Calculated properties

Sr1 Te4 Th1 in P2<sub>1</sub>, no. 4 was studied in r2SCAN+rVV10, where its heat of formation equals -1.44 eV/atom.
Within HSE06, Tl2CdO2 in I4/mmm is found to have a heat of formation of -0.43 eV/atom.
Within r²SCAN, RbPdH3 in Pm-3m is found to have a heat of formation of -0.11 eV/atom.
CaAuN in F-43m was studied in r²SCAN, where its heat of formation equals -0.10 eV/atom.
H5 Li2 Ni1 in Imm2, no. 44 was studied in PBEsol, where its heat of formation equals -0.29 eV/atom.
Ag1 F1 Ho1 P1 in P4/nmm, no. 129 was studied in r²SCAN, where its heat of formation equals -2.00 eV/atom.
Within r²SCAN, B2 Be1 Se4 in I-42m, no. 121 is found to have a heat of formation of -0.31 eV/atom.
Within r²SCAN, Bi(TeO3)F in P21/m is found to have a heat of formation of -1.48 eV/atom.
Within r²SCAN, Ca2TiO4 in Pbca is found to have a heat of formation of -3.36 eV/atom.
Ba1 Nb2 Te4 in Pmm2, no. 25 was studied in r2SCAN+rVV10, where its heat of formation equals -0.86 eV/atom.
OsIr3Al4 in Im-3m was studied in r²SCAN, where its heat of formation equals -0.95 eV/atom.
Pd2Cu3Zn4In in R-3m was studied in r²SCAN, where its heat of formation equals -0.25 eV/atom.